First-principles data

compound	space group	system	theory	remark	result	measured
NaMgAsO4	I-4	under 20 GPa pressure	r²SCAN+D3(BJ)-ATM	-	lowest optical phonon at the zone centre (negative if imaginary) 211.6 cm⁻¹; mean electronic relative permittivity 2.726; long-wavelength refractive index (mean over directions) 1.651; birefringence (extraordinary less ordinary index) -0.067	-
lanthanum zinc titanate (La2ZnTiO6)	R-3	-	MS-B86bl	-	formation energy -2.89 eV per atom	-
ZrTiSe4	P2/m	-	BEEF-vdW	doubtful: it relaxed to a cell whose proportions differ from the given one's by over 8%	density of states within about 0.2 eV of the Fermi level 0.160 states/eV per atom	-
α-iron disilicide	-	-1.6% (001) biaxial strain	SG4	-	density of states within about 0.2 eV of the Fermi level 0.373 states/eV per atom; mean Fermi velocity 2.754 10⁵ m/s; energy relative to the unstrained cell 8.372 meV/atom; mean in-plane stress, positive in tension -7.053 GPa	-
BaPt5	P6/mmm	-	PBEsol	-	formation energy -0.47 eV per atom	-
NbSe4	P4/mcc	-	PBEsol	-	formation energy -0.59 eV per atom	-
CaCo2Si2	I4/mmm	-2.4% (001) biaxial strain	PET-MAD-S 1.6 (machine-learned potential)	-	volume 14.3 Å³ per atom	-
TaW2	Cmmm	-	HSE06	-	density of states within about 0.2 eV of the Fermi level 0.383 states/eV per atom	-
MgGaAlS3Te	P1	-	PBEsol	-	volume 24.2 Å³ per atom	-
In4BP4Sb	R3m	under 3 GPa pressure	HSE06	-	calculated band gap 0.00 eV	-
gallium oxychloride (GaOCl)	P2_1/m	-	rVV10	-	volume 18.6 Å³ per atom	-
LiCuSc2S4	I-42m	-	HSE06	-	lowest optical phonon at the zone centre (negative if imaginary) 81.28 cm⁻¹	-
YPt3B2	P6/mmm	-	r2SCAN	-	formation energy -0.62 eV per atom	-
Mg2Si	Fm-3m	-1% uniaxial strain along [111]	vdW-DF-C09	-	calculated band gap 0.20 eV	unstrained Mg2Si (antifluorite, Fm-3m): band gap = 0.77 eV (0 K, indirect)
Ba2V3O9	P21	+0.5% biaxial strain in the (001) plane	r2SCAN	-	calculated band gap 0.82 eV	-
InAuI2	C2/m	-	PBEsol	-	volume 37.7 Å³ per atom	-